* InP in F-43m, #216, Ca substituting for In at the (111) coherent twin boundary, rotation-type twin, total supercell charge -1: r2SCAN (VASP) QTAIM charge of Ca in the site adjacent to the fault plane 1.4 e, minimum Ca–P separation for the site nearest the fault plane 2.733 Å, distance of the Ca atom from its nominal position when occupying the site nearest the fault plane 0.03 Å, Bader charge on Ca in the bulk-like region far from the fault 1.4 e, smallest calcium–phosphorus separation well away from the fault 2.731 Å, distance of the Ca atom from its ideal site in the bulk-like region far from the fault 0.02 Å
* pristine monolayer hexagonal BN (h-BN), free-standing, with a single calcium atom on it, adatom at its binding site: r2SCAN+rVV10 Bader effective charge of Ca, positive for electron loss 0.14 e, Hirshfeld spin moment of Ca 0.00 Bohr magnetons, total magnetization 0 Bohr magnetons, minimum Ca–N separation 3.52 Å, minimum Ca–B separation 3.80 Å
* Ca adatom on a free-standing 1H-MoS2 monolayer containing a single top-layer S vacancy, at its adsorption site for approach from above: r2SCAN+rVV10 Bader effective charge of Ca, positive for electron loss 1.48 e, Hirshfeld spin moment of Ca 0.16 Bohr magnetons, total magnetization 2 Bohr magnetons, minimum Ca–Mo separation 3.13 Å